rearranged amorphous Si3N4 with NH2 and NH groups, recoil ejection of Si(NH2) from the surface, recoil: 15.18 eV to whole Si(NH2), direction: outward normal, Si-N bonds to surface: 3, depth of group's Si below highest atom: 2.25 Å, cell: 1.16 nm², temperature: 0 K, one trajectory by r2SCAN molecular dynamics (remark: a learned potential made the glass) -> restoring force on Si(NH2) at 6.63 fs 8.65 eV/Å, restoring force on Si(NH2) at 14.79 fs 9.73 eV/Å, restoring force on Si(NH2) at 24.56 fs 7.07 eV/Å, restoring force on Si(NH2) at 43.01 fs 0.87 eV/Å, restoring force on Si(NH2) at 70.24 fs -0.82 eV/Å, restoring force on Si(NH2) at 97.23 fs 2.50 eV/Å
amorphous InGaZnO4, O atom (neighbours Ga at 1.88 Å (which has 5 O), Zn at 1.96 Å (3 O), In at 2.07 Å (4 O); 2.64 Å from the defect) at an O vacancy (charge +1; the missing O was bonded to 1 In, 1 Ga and 1 Zn; nearest metals Ga at 1.7 Å, Zn at 2.1 Å, In at 2.2 Å, Zn at 2.8 Å and Zn at 3.0 Å) by LAK on r2SCAN geometries (remark: not checked against measurements; a learned potential made the glass; this form is never the stable one in HSE06) -> isotropic ¹⁷O hyperfine constant a_iso -19.7 MHz, smallest-magnitude ¹⁷O A-tensor principal component -9.4 MHz, intermediate-magnitude principal value of the ¹⁷O hyperfine tensor -9.9 MHz, ¹⁷O hyperfine tensor eigenvalue of greatest magnitude -39.7 MHz
the aqueous cleavage of the Ge-H bond of GeH(SiH3)(OH)-H (a cluster model of SiGe) by F⁻, 3 further explicit waters, etchant at 1 mol/L, associative path by DLPNO-CCSD(T)/CBS//B3LYP-D4 plus ωB97M-V/SMD solvation (remark: this method missed its lab check; the change with temperature is unreliable; rough, as its top isn't a saddle; ωB97M-V's barriers for Ge and SiGe are far above those from measured etch rates) -> log10 of the pseudo-first-order Eyring rate constant per bond in s⁻¹ at 80 °C and 1 mol/L etchant -13.2
antipolar orthorhombic (Pbca) Hf0.5Zr0.5O2 with Y on 6.25% of the cation sites and compensating vacancies on 1.56% of the O sites, clamped to the polar phase's (001) plane at +1% biaxial strain, in its own lowest orientation, one quasi-random Hf15Zr15Y2O63 cell by r2SCAN+rVV10 -> volume per cation site 33.89 Å^3, mean biaxial stress (tension positive) 2.9 GPa
β-Ga2O3(010), hydroxylated, terminal OH 5.8 nm⁻², bridging OH 5.8 nm⁻², reaction O-H* + ZnCl2 → O-ZnCl* + HCl (first ligand exchange), 1.37 nm² surface cell by transition-state theory on ωB97M-V//r2SCAN+rVV10 (remark: r2SCAN+rVV10 missed its lab check on barriers; a higher saddle may lie on the way; a lower path may exist; the saddle covers only a later part of the step) -> common logarithm of the rate constant in s⁻¹ for going from the path's initial state over the barrier at 100 °C -1.3, common logarithm of the rate constant in s⁻¹ for going from the path's initial state over the barrier at 200 °C 1.8, common logarithm of the rate constant in s⁻¹ for going from the path's initial state over the barrier at 300 °C 3.8, common logarithm of the rate constant in s⁻¹ for going from the path's initial state over the barrier at 400 °C 5.2
the reaction NH* → H* + N* on Rh(211) by optB88-vdW//rev-vdW-DF2 (remark: the same calculation in rev-vdW-DF2 missed its lab check) -> forward activation barrier from the adsorbed reactant 1.11 eV
gas-phase dissociative ionization e⁻ + TaEtCl4 → TaEtCl3⁺ (rearranged) + Cl + 2 e⁻ by PBE0-D3(BJ)//ωB97X-D3(BJ) (remark: not checked against measurements) -> thermochemical threshold at 0 K 10.48 eV
perovskite SrTiO3, (001) film at +1% biaxial strain, space group Ima2 by r2SCAN+rVV10 (remark: not checked against measurements) -> total-energy difference (strained minus stress-free cell) 8.6 meV per formula unit, in-plane stress (σxx + σyy)/2 (tensile positive) 2.4 GPa